crystal  measured  theory  result
rhombohedral Ba3Nb2O8 (0001)/orthorhombic SrCO3 (001) stack  -  r2SCAN+rVV10 with HSE06 band edges  valence band offset ΔE_v (positive if lower in SrCO3) 0.05 eV; conduction band offset ΔE_c (positive if lower in SrCO3) -0.17 eV
cubic GaP (100)/cubic ZnS (100) stack, lattice match 2  the interface of ZnS with GaP: valence band offset = 0.83 eV (GaP's edge is the higher)  hybrid DFT (HSE06)  valence band offset ΔE_v (positive if lower in ZnS) 0.71 eV
trigonal AgScSe2 (10-10)/orthorhombic Au2O3 (100) stack  -  r2SCAN+rVV10 with HSE06 band edges  valence band offset ΔE_v (positive if lower in Au2O3) 1.28 eV; conduction band offset ΔE_c (positive if lower in Au2O3) 0.13 eV
cubic CdF2 (110)/orthorhombic AlGaN2 (100) [wurtzite (11-20)] stack  -  r2SCAN+rVV10 with HSE06 band edges  valence band offset ΔE_v (positive if lower in AlGaN2) -3.46 eV; conduction band offset ΔE_c (positive if lower in AlGaN2) -2.62 eV